Computed values

the Σ13 (320)/[001] symmetric tilt boundary in a bcc iron bicrystal was studied in DFT (r2SCAN) (remark: not checked against measurements), where its work of cleaving the perfect crystal on the boundary's planes equals 5.11 J/m².

Within DFT (r2SCAN), the (41-51) twin boundary in WC-type TaN (remark: not checked against measurements) is found to have a work of cleaving the perfect crystal on the boundary's planes of 6.43 J/m².

Within DFT (r2SCAN), the Σ49 (9-14)[11-2] symmetric tilt grain boundary in bcc Nb (remark: not checked against measurements) is found to have a work of cleaving the perfect crystal on the boundary's planes of 4.91 J/m².

Within DFT (r2SCAN), the Σ33(225)[1-10] symmetric tilt GB in fcc Al (remark: not checked against measurements) is found to have a work of cleaving the perfect crystal on the boundary's planes of 2.20 J/m².